Computed values

Compound, Space group, System, Theory, Remark, Result
ordered W0.5Mo0.5Se2, "P-1, #2", "Sb_Mo center, 1 in 4", GGA-PBE, doubtful, total spin moment ms of the cell 1 μB
ordered Ta0.5Nb0.5WSO3, "Cm, #8", -, PET-MAD-S 1.6 (machine-learned potential), -, volume 13.1 Å³/atom
Zr3TiPt4Si4, Pm, "Ni substituting for Pt (site 4 of 4), 1 in 8", GGA-PBEsol, -, substitutional energy 0.67 eV
NbTiHfN3, "Imm2, #44", -, PET-OMat-S (machine-learned potential), -, bulk modulus B0 267 GPa
K2PdO2, Immm, "(010) surface, 5.3 Å film", DFT-LDA, -, ionisation energy 1.88 eV
(010) AlGaInAs3 surface, "Imm2, #44", 4.1 Å film, HSE06@PBE, -, calculated minimum direct band gap 2.059 eV
rock-salt zirconium(III) nitride, "Fm-3m, #225", "C_N center, 1 in 16", GGA-PBEsol, doubtful, substitutional energy 1.72 eV
GaS (gallium monosulfide), "R-3m, #166", "2D form, 2 layers", PBE+D4, -, electron affinity χ 3.94 eV